{"formula": "650 °C-grown Si_(1−x)Ge_x:Ga (x = 39%, Ga concentration 10^19.33 cm⁻³)", "xc": "HSE (25% exact exchange in Si, 33% in Ge) defect energies with mass action", "remark": "an upper limit", "log10(compensating charge concentration [cm^-3])": 12}
{"formula": "WS2, doped with 10^20.67 cm⁻³ Ta, grown at 900 °C with anion share 0.6", "xc": "VASP (PBEsol)", "remark": "an upper limit", "log10(compensating charge concentration [cm^-3])": 12}
{"formula": "Li-doped CuAlO2 (10^15 cm⁻³) grown at 1100 °C with an anion share of 1 and a Cu share of 0.5", "xc": "VASP (PBEsol)", "log10(compensating charge concentration [cm^-3])": 16.72, "supersaturation expressed as a chemical potential difference [eV]": -1.64}
{"formula": "BAs doped to 10^18.83 cm⁻³ with beryllium, grown at 900 °C in 10^−1 bar of hydrogen with the anion chemical potential a fraction 0 of the way from the anion-poor to the anion-rich limit, and subsequently annealed at 600 °C", "xc": "VASP (PBEsol)", "remark": "an upper limit", "log10(compensating charge concentration [cm^-3])": 12}
{"formula": "gallium-doped germanium grown at 850 °C with a dopant concentration of 10^19.9 cm⁻³", "xc": "VASP (PBEsol)", "remark": "an upper limit", "log10(compensating charge concentration [cm^-3])": 12}
{"formula": "Mg-doped CuGaO2 (10^20.48 cm⁻³) grown at 870 °C with an anion share of 0.57 and a Cu share of 1", "xc": "Our DFT code (r2SCAN)", "log10(compensating charge concentration [cm^-3])": 14.15}
{"formula": "GaSb, doped with 10^18.82 cm⁻³ Cd, grown at 550 °C with anion share 0.45", "xc": "HSE (33% exact exchange) defect energies in mass action", "remark": "an upper limit", "log10(compensating charge concentration [cm^-3])": 12}
{"formula": "B-doped diamond (C) with N_B = 10^20.1 cm⁻³ and T_growth = 1700 °C", "xc": "VASP (PBEsol)", "remark": "an upper limit", "log10(compensating charge concentration [cm^-3])": 12}
{"formula": "Cu-doped ZnTe (10^16.8 cm⁻³) grown at 600 °C with an anion share of 0.98", "xc": "Our DFT code (r2SCAN)", "remark": "an upper limit", "log10(compensating charge concentration [cm^-3])": 12}
{"formula": "AlSb doped to 10^17.6 cm⁻³ with magnesium, grown at 540 °C in 10^−1 bar of hydrogen with the anion chemical potential a fraction 0.5 of the way from the anion-poor to the anion-rich limit, and subsequently annealed at 450 °C", "xc": "Our DFT code (r2SCAN)", "remark": "an upper limit", "log10(compensating charge concentration [cm^-3])": 12}
{"formula": "Zn-doped AlSb (10^18.5 cm⁻³) grown at 520 °C with an anion share of 0.6", "xc": "Our DFT code (r2SCAN)", "remark": "an upper limit", "log10(compensating charge concentration [cm^-3])": 12}
{"formula": "indium-doped silicon grown at 1200 °C with a dopant concentration of 10^17.25 cm⁻³", "xc": "Our DFT code (r2SCAN)", "remark": "an upper limit", "log10(compensating charge concentration [cm^-3])": 12}
{"formula": "MoS2 doped with tantalum (10^18.5 cm⁻³) and oxygen (10^16.6 cm⁻³) and annealed at 600 °C following growth at 1100 °C in 10^−4 bar of hydrogen with anion share 1", "xc": "Our DFT code (r2SCAN)", "remark": "hydrogen from H2 or its compound with the anion, whichever gives it the lower chemical potential; an upper limit", "log10(compensating charge concentration [cm^-3])": 12}
{"formula": "GaSb, doped with 10^18.85 cm⁻³ Be, grown at 450 °C with anion share 0.5", "xc": "Our DFT code (r2SCAN)", "remark": "an upper limit", "log10(compensating charge concentration [cm^-3])": 12}
{"formula": "WSe2 grown at 820 °C with anion share 0.7, incorporating 30% WS2 and 10^20.62 niobium atoms per cm³", "xc": "Our DFT code (r2SCAN)", "remark": "an upper limit", "log10(compensating charge concentration [cm^-3])": 12}
{"formula": "boron-doped germanium grown at 900 °C with a dopant concentration of 10^20.55 cm⁻³", "xc": "VASP (PBEsol)", "remark": "an upper limit", "log10(compensating charge concentration [cm^-3])": 12}
{"formula": "SnSe co-doped with 10^18.5 cm⁻³ Na and 10^19.4 cm⁻³ Pb and grown at 300 °C with an anion share of 1", "xc": "VASP (PBEsol with hybrid band edges)", "remark": "an upper limit", "log10(compensating charge concentration [cm^-3])": 12}
{"formula": "Tl-doped SnO (10^17 cm⁻³) grown at 300 °C with an anion share of 1", "xc": "VASP (PBEsol with hybrid band edges)", "remark": "an upper limit", "log10(compensating charge concentration [cm^-3])": 12}
{"formula": "WSe2, doped with 10^20.6 cm⁻³ Nb, grown at 1100 °C with anion share 0.7", "xc": "HSE06 defect energies with mass action", "remark": "an upper limit", "log10(compensating charge concentration [cm^-3])": 12}
{"formula": "Zn-doped GaSb (10^18.77 cm⁻³) grown at 520 °C with an anion share of 0.5", "xc": "HSE (33% exact exchange) defect energies in mass action", "remark": "an upper limit", "log10(compensating charge concentration [cm^-3])": 12}
{"formula": "600 °C-annealed MgTe with a ZnTe content of 17% and nitrogen doping of 10^15.8 cm⁻³ (growth conditions: 700 °C, anion share 0.7, 10^0 bar hydrogen)", "xc": "VASP (PBEsol)", "remark": "an upper limit", "log10(compensating charge concentration [cm^-3])": 12}
{"formula": "Cu2O doped to 10^18.3 cm⁻³ with sodium, grown at 1000 °C in 10^−2 bar of hydrogen with the anion chemical potential a fraction 1 of the way from the anion-poor to the anion-rich limit, and subsequently annealed at 775 °C", "xc": "HSE06 defect energies in mass-action equilibrium", "remark": "hydrogen from H2 or its compound with the anion, whichever gives it the lower chemical potential", "log10(compensating charge concentration [cm^-3])": 14.98}
{"formula": "GeO2, doped with 10^18 cm⁻³ Al, grown at 1100 °C with anion share 1", "xc": "Our DFT code (r2SCAN)", "remark": "an upper limit", "log10(compensating charge concentration [cm^-3])": 12}
{"formula": "MoS2 with 30% WS2, doped with 10^20.7 cm⁻³ Nb, grown at 800 °C with anion share 0.75 and 10^−4 bar of hydrogen, annealed at 675 °C", "xc": "Our DFT code (r2SCAN)", "remark": "hydrogen from H2 or its compound with the anion, whichever gives it the lower chemical potential; an upper limit", "log10(compensating charge concentration [cm^-3])": 12}